Calculated properties

r2SCAN+rVV10 gives NbNiP2 (P6_3/mmc) a N(E) within ~0.2 eV of EF of 0.390 states/eV per atom.